{"compound": "SrV4O10", "space_group": "P-1", "method": "r2SCAN+U", "ρ_calc [g cm⁻³]": 3.89, "energy relative to competing phases [meV atom⁻¹]": -8}
{"compound": "rhombohedral Li1 O3 Sb1", "space_group": "R-3, No. 148", "method": "DFT (r2SCAN)", "ρ_calc [g cm⁻³]": 5.19, "energy relative to competing phases [meV atom⁻¹]": 30, "E_coh [eV/atom]": 4.35}
{"compound": "orthorhombic Ba1 Cu2 Te2", "space_group": "Pnma, No. 62", "method": "DFT (r2SCAN)", "ρ_calc [g cm⁻³]": 6.67, "energy relative to competing phases [meV atom⁻¹]": 28, "E_coh [eV/atom]": 3.74}
{"compound": "trigonal Mn1 O6 Pt1 Se1", "space_group": "P-31c, No. 163", "method": "r2SCAN+U", "ρ_calc [g cm⁻³]": 7.09, "energy relative to competing phases [meV atom⁻¹]": 86}